PBE0-D3(BJ)//ωB97X-D3(BJ) predicts that the gas-phase dissociative ionization e⁻ + AlH2(NHMe) → AlH2 + NHMe⁺ (rearranged) + 2 e⁻ (remark: not checked against measurements) has a thermochemical threshold at 0 K of 10.21 eV.
ωB97X-D3(BJ) predicts that gaseous ReBr2⁺ (quintet, cation of: rhenium dibromide) has a net atomic charge of rhenium in the Hirshfeld scheme of 0.72 e, a Hirshfeld partial charge on each bromine atom of 0.14 e, a spin population (Hirshfeld) of the rhenium atom of 3.54 and a Hirshfeld spin population ρ$_{spin}$ of each Br of 0.23.
rev-vdW-DF2 predicts that Al(C$_{2}$H$_{5}$)F adsorbed on IrAl(110) exposing both Al and Ir atoms has an Al–F bond length in the adsorbate of 1.83 Å.
transition-state theory on r²SCAN+rVV10 gives the reaction SiH4(g) → SiH3* + H* (dissociative adsorption) at the two atoms of one dimer (bare Si and bare Si) on clean Si(001)-2×1, strained by +3.0% in its plane (2.51 nm² cell) (remark: this method missed its lab check on barriers) a lg(r/s⁻¹) per free surface site, gas → TS, 1 Torr, 400 °C of 4.1, a lg(r/s⁻¹) per free surface site, gas → TS, 1 Torr, 600 °C of 3.9, a lg(r/s⁻¹) per free surface site, gas → TS, 1 Torr, 800 °C of 3.8, a lg(r/s⁻¹) per free surface site, gas → TS, 1 Torr, 1000 °C of 3.7, a log10 k$_{ads}$→TS (k in s⁻¹) at 400 °C of 10.9 and a log10 k$_{ads}$→TS (k in s⁻¹) at 600 °C of 11.1.
ωB97X-D3(BJ) gives gaseous MoOCl(NEt2)⁻ (doublet, anion of: chloro(diethylamido)oxomolybdenum) a vibrational zero-point energy of 3.868 eV.
transition-state theory on HSE06-D3(BJ)//r²SCAN+rVV10 predicts that the reaction [C4H10O3P]* + Ru(dmbd)(CO)3 → [C4H10O3P]Ru(dmbd)(CO)2* + CO (Ru(dmbd)(CO)3 = tricarbonyl(2,3-dimethylbutadiene)ruthenium) at a full inhibitor layer of butylphosphonic acid (bound by BuPO3H2 + OH* → PC4H10O3* + H2O; 3.4 per nm²) on a-SiO$_{2}$ slab with 4.1 surface OH per nm² (1.45 nm² slab cell, gas phase at 10 Pa) (remark: not checked against measurements; one patch of a glass that a learned potential made; the slab has a lower form; with estimated vibrations) has an Arrhenius activation energy for desorption of the gaseous product at 250 °C of 0.22 eV and a 250 °C desorption rate constant of the gaseous product, as log10(k/s⁻¹) of 11.1.
r²SCAN+rVV10 gives SiHMe3 adsorbed on bare RuAl(110) (intact molecule, surface coverage 1.00 nm^-2) (remark: at best metastable, as a reacted form is lower in r2SCAN+rVV10) a min. d(H–Ru), adsorbate H to surface Ru of 2.08 Å and a largest C-H bond length change upon adsorption of 0.027 Å.
HSE06 predicts that an O monovacancy (VO) in hafnium dioxide [Pca2$_{1}$] (lowest-energy structure taken separately for each charge) (remark: not checked against measurements) has a minimum principal component of the elastic dipole tensor for q = 0 (positive = expansive) of -4.7 eV, a second-largest principal component of the elastic dipole tensor for charge state 0 (positive if the defect expands the lattice) of -2.8 eV and a largest eigenvalue of the defect force-dipole tensor at charge 0 (positive when the defect expands the lattice) of -0.8 eV.
HSE06 on r²SCAN geometries gives an O atom (bonded to 2 In and 2 Ga; 3.92 Å from the defect) at interstitial H (charge +1; as a hydroxyl; nearest metals In at 2.4 Å, Ga at 2.6 Å, In at 2.7 Å, In at 2.9 Å and Ga at 3.2 Å) in a-InGaO (In:Ga = 3:1) (remark: such values missed their lab check; a learned potential made the glass) a C_Q(¹⁷O) of 3.12 MHz.
rev-vdW-DF2 predicts that the reaction SiBrCl2* → SiBrCl* + Cl* on Si-terminated C54-TiSi2(111) has a stretched Cl-Si bond length in the TS geometry (bond breaking) of 2.85 Å, a magnitude of the imaginary vibrational wavenumber at the saddle point, slab kept rigid of 55 cm⁻¹, a net Bader charge of the adsorbate at the transition state of -0.83 e and a ZPE(TS) − ZPE(reactant state) of -0.01 eV.
HSE06 gives In on As's site near the interface of Al2O3 on In-terminated InAs(001) (5.1 Å into the InAs from interface 1, the upper cation-terminated (001) face of InAs against Al2O3, at a site bonded to 4 In) (remark: one site in one model) a net magnetic moment (spin only) in charge state -1 of 1 μB, a nearest-neighbor distance of the In atom, to In, charge state -1 of 2.702 Å, a partial charge of the indium atom from intrinsic atomic orbitals, charge state -1 of -0.27 e and a largest Hirshfeld atomic magnetic moment, on In, in charge state -1 of 0.23 μB.
r²SCAN+rVV10 on rev-vdW-DF2 geometries gives an ordered monolayer of the thiol C4H10S (R-SH → RS* + ½ H2, R = butyl) on bare Cu(111) surface (1-molecule cell, 3.64 molecules/nm²) (remark: not checked against measurements) a bare-surface work function Φ$_{0}$ of 4.95 eV.
optB88-vdW//r²SCAN+rVV10 predicts that the reaction APTES → C9H22NO3Si* + H* (by N-H scission, with the H going to the surface's N; APTES = (3-aminopropyl)triethoxysilane) on bare TiN(100) (1.16 nm² cell) (remark: not checked against measurements; the product is barely a minimum) has an energy of the adsorbed products relative to the separated reactants of -1.39 eV.
optB88-vdW//rev-vdW-DF2 predicts that cyclic CH(Si)CHCHCHCH adsorbed on the Si-terminated TiSi(210) surface (lattice parameters b < c < a) (remark: the same calculation in rev-vdW-DF2 missed its lab check) has an energy of formation from SiH$_{4}$(g), CH$_{4}$(g) and H$_{2}$(g) of 5.37 eV.
r²SCAN-D4//ωB97X-D3(BJ) gives the gas-phase reaction MoOF4 + SiH3NHSiH3 → MoO(N(SiH3)2)F3 + HF (second reactant: a molecular model of an imide bridge; surface modeled: silicon nitride) (remark: not checked against measurements) an enthalpy of reaction at 298 K of 37.2 kJ/mol.
r2SCAN gives a Ga atom (bonded to 5 O; 3.60 Å from the defect) at an O vacancy (charge 0; the missing O was bonded to 3 In; nearest metals In at 1.9 Å, In at 2.1 Å, In at 2.4 Å, Ga at 3.3 Å and Ga at 3.6 Å) in amorphous InGaZnO$_{4}$ with a low mass density of 4.75 g cm⁻³ (remark: not checked against measurements; a learned potential made the glass; with the core hole its sign may differ) a Ga 1s XPS binding energy shift (initial-state approximation) referenced to the mean of all Ga sites in the defect-free film of -0.07 eV and an initial-state Ga 1s core-level binding energy shift relative to the same atom in the defect-free structure of 0.25 eV.